Calculated properties

* La3LuIn4 in P4/mmm: PET-OMat-S (machine-learned potential) C44 36.31 GPa, ν_H 0.344
* Nb3GeO6 in P6322, -0.8% biaxial strain in the (0001) plane: MS2 N(E) within ~0.4 eV of E_F 0.409 states/eV per atom
* CrB-type ZrSi, +2.25% uniaxial strain along [100]: SCAN computed bandgap 0.00 eV [experiment: unstrained ZrSi (B27, Pnma): band gap 0 eV (metallic, no gap)]
* La2NiCu in Amm2: WC N(E) within ~0.2 eV of E_F 0.980 states/eV per atom, average electron speed at the Fermi level 2.875 10⁵ m/s